Calculated properties

Q: What does r²SCAN give for B bound to the Si vacancy in cubic trimolybdenum silicide (#223) (boron with 12 Mo in its first coordination shell)?
A: The shortest B-Mo distance is 2.69 Å and the distance of B from the nearest ideal Si site (a vacated one) is 0.00 Å.